Calculated properties

Ba2Pd6AuB (R-3m), Co substituting for Pd, 1 in 24 by r²SCAN+rVV10 => mean density of states in a window of roughly ±0.4 eV centred on E$_F$ 0.280 states/eV per atom, electron spin polarization in an energy window around E$_F$ -5.67 %, net spin magnetic moment per cell 1.785 μB, maximum local spin moment 1.830 μB
Cu$_2$Fe$_2$La$_3$Si$_4$ (Immm, no. 71), B$_{i}^{0}$, 33-atom supercell by HSEsol => mean density of states in a window of roughly ±0.4 eV centred on E$_F$ 0.449 states/eV per atom
PdNi2InSb (P3m1), neutral In vacancy, 30-atom cell by hybrid DFT (HSE06) => mean density of states in a window of roughly ±0.4 eV centred on E$_F$ 0.415 states/eV per atom
Al$_2$BaGe$_2$ (I4/mmm, no. 139), Sn$_{Ge}$, sublattice concentration 1/10 by DFT (PBEsol) => mean density of states in a window of roughly ±0.4 eV centred on E$_F$ 0.253 states/eV per atom
Al$_2$Hf$_2$Si$_2$C$_5$ (R3m, no. 160) by OFR2 => mean density of states in a window of roughly ±0.4 eV centred on E$_F$ 0.151 states/eV per atom
AlB2-type MgB2 (P6/mmm), Bi substituting for Mg, 12.5% Bi by DFT (r2SCAN) => mean density of states in a window of roughly ±0.4 eV centred on E$_F$ 0.201 states/eV per atom
Zn$_5$PtY$_6$ (Cmmm, no. 65) by HSE12s => mean density of states in a window of roughly ±0.4 eV centred on E$_F$ 0.555 states/eV per atom
Zr5TaN6 (Pm), As substituting for N (next to 1 Ta and 5 Zr), 1 in 12 by WC => mean density of states in a window of roughly ±0.4 eV centred on E$_F$ 0.338 states/eV per atom
Pt$_2$La$_3$ (R$\bar{3}$, no. 148), Lu$_{La}$ (10-fold site), sublattice concentration 1/18 by MS0 => mean density of states in a window of roughly ±0.4 eV centred on E$_F$ 0.906 states/eV per atom
WLi$_2$F$_6$ (P$\bar{3}$1m, no. 162), V$_{F}^{0}$, 27-atom supercell by DFT (PBEsol) => mean density of states in a window of roughly ±0.4 eV centred on E$_F$ 0.903 states/eV per atom
ordered Ba$_{1.5}$Sr$_{0.5}$VO$_4$ (Amm2, no. 38) by DFT (PBEsol) => mean density of states in a window of roughly ±0.4 eV centred on E$_F$ 0.337 states/eV per atom, electron spin polarization in an energy window around E$_F$ 69.57 %, maximum local spin moment 0.731 μB, formation energy referenced to the I4/mmm phases of Sr$_2$VO$_4$ and Ba$_2$VO$_4$ 9.970 meV atom⁻¹
Ba2CaAu (P4mm), Sr substituting for Ba (9-fold site), 1 in 16 by r²SCAN+SOC => mean density of states in a window of roughly ±0.4 eV centred on E$_F$ 0.966 states/eV per atom
In$_2$CuCo (P6/mmm, no. 191), Cu$_{In}^{0}$ (next to 6 Co), 36-atom supercell by DFT (r2SCAN) => mean density of states in a window of roughly ±0.4 eV centred on E$_F$ 0.350 states/eV per atom, electron spin polarization in an energy window around E$_F$ -22.18 %, maximum local spin moment 1.737 μB
Hf15B3CN11 (Cm) by DFT (r2SCAN) => mean density of states in a window of roughly ±0.4 eV centred on E$_F$ 0.221 states/eV per atom
InFe$_4$Ti (F$\bar{4}$3m, no. 216) by MGGAC (remark: doubtful) => mean density of states in a window of roughly ±0.4 eV centred on E$_F$ 0.789 states/eV per atom, electron spin polarization in an energy window around E$_F$ -37.83 %, maximum local spin moment 2.583 μB
LaScZn2 (P4/mmm), neutral O interstitial, 32-atom cell by HSE12s => mean density of states in a window of roughly ±0.4 eV centred on E$_F$ 0.694 states/eV per atom
RhFeBaAs$_2$ (I$\bar{4}$m2, no. 119), V$_{Fe}^{0}$, 25-atom supercell by DFT (PBEsol) => mean density of states in a window of roughly ±0.4 eV centred on E$_F$ 0.617 states/eV per atom
LaPdNi3B (P6/mmm), neutral Pd-on-La antisite (18-fold site), 36-atom cell by hybrid DFT (HSE06) => mean density of states in a window of roughly ±0.4 eV centred on E$_F$ 0.231 states/eV per atom
Ga$_4$AgSr$_2$Ge$_3$ (C222, no. 21), In$_{Ga}$ (site 2 of 3), sublattice concentration 1/12 by optB88-vdW => mean density of states in a window of roughly ±0.4 eV centred on E$_F$ 0.327 states/eV per atom
Ti3Ru2Cu (P4/mmm), neutral Ti-on-Cu antisite, 24-atom cell by hybrid DFT (HSE06) => mean density of states in a window of roughly ±0.4 eV centred on E$_F$ 0.618 states/eV per atom
Zn$_2$Au$_4$YMg (R$\bar{3}$m, no. 166), Sc$_{Y}$, sublattice concentration 1/4 by HISS => mean density of states in a window of roughly ±0.4 eV centred on E$_F$ 0.288 states/eV per atom
MoNbN (P4/nmm, no. 129) by hybrid DFT (HSE06) => mean density of states in a window of roughly ±0.4 eV centred on E$_F$ 0.249 states/eV per atom
FeSc$_3$Si$_3$ (C2/m, no. 12), Co$_{Fe}$, sublattice concentration 1/6 by r²SCAN+rVV10 => mean density of states in a window of roughly ±0.4 eV centred on E$_F$ 0.568 states/eV per atom
AlNi$_2$O$_4$ (I4$_1$/amd, no. 141) by DFT-LDA => mean density of states in a window of roughly ±0.4 eV centred on E$_F$ 0.580 states/eV per atom, electron spin polarization in an energy window around E$_F$ 70.61 %, maximum local spin moment 1.124 μB